1. OsSc6NaI12 [R-3, rhombohedral]: DFT-r2SCAN (remark: the magnetic order is undecided) max. atomic moment 0.24 μB, saturation magnetization 0.00 T
2. CsCo43Ni2 [P-31m]: DFT-r2SCAN (remark: the magnetic order is undecided) max. atomic moment 2.04 μB, saturation magnetization 1.68 T, absolute value of the spin polarization at E_F 63 %, ferromagnetic stabilization energy relative to the lowest competing magnetic order 0.0 meV per magnetic atom
3. Pt6NiCoMn8 [Fmm2, orthorhombic]: DFT-r2SCAN max. atomic moment 3.96 μB, saturation magnetization 0.03 T, absolute value of the spin polarization at E_F 76 %, ferromagnetic stabilization energy relative to the lowest competing magnetic order -45 meV per magnetic atom
4. Y6NbO12 [R-3]: DFT-r2SCAN max. atomic moment 0.16 μB, saturation magnetization 0.05 T, absolute value of the spin polarization at E_F 100 %, ferromagnetic stabilization energy relative to the lowest competing magnetic order 15 meV per magnetic atom